First-principles data

Formula, Symmetry, Theory, Remark, Mixing energy relative to TaMnRu2 and TaFeRu2 in the P4/mmm structure [meV/atom]
Ta2MnFeRu4, I4/mmm, PBEsol+SOC, doubtful: the cell and its end members may not have kept one structure, 23.37